## InGaZnO$_4$ in the amorphous phase, Ga atom (bonded to 4 O; 2.86 Å from the defect) at interstitial H (charge +1; as a hydroxyl; nearest metals Ga at 2.4 Å, In at 2.6 Å, Ga at 2.8 Å, Ga at 2.9 Å and Zn at 3.0 Å)
DFT-r2SCAN results
remark: such values missed their lab check; a learned potential made the glass; includes a lasting rearrangement of the glass
⁷¹Ga QCC (C_Q): 24.4 MHz
electric-field-gradient (EFG) asymmetry η: 0.02

## amorphous In-Ga-Zn oxide (In:Ga:Zn = 1:1:2), Ga atom (bonded to 4 O; 3.88 Å from the defect) at interstitial H (charge +1; as a hydroxyl; nearest metals In at 2.5 Å, Zn at 2.5 Å, Zn at 2.5 Å, Ga at 2.9 Å and In at 3.2 Å)
DFT-r2SCAN results
remark: such values missed their lab check; a learned potential made the glass
⁷¹Ga QCC (C_Q): -15.0 MHz
electric-field-gradient (EFG) asymmetry η: 0.72

## amorphous Ga2O3, Ga atom (bonded to 4 O; 3.21 Å from the defect) at an O vacancy (charge +2; the missing O was bonded to 4 Ga; nearest metals Ga at 1.9 Å, Ga at 2.1 Å, Ga at 2.4 Å, Ga at 2.6 Å and Ga at 3.1 Å)
DFT-r2SCAN results
remark: such values missed their lab check; a learned potential made the glass
⁷¹Ga QCC (C_Q): 12.8 MHz
electric-field-gradient (EFG) asymmetry η: 0.75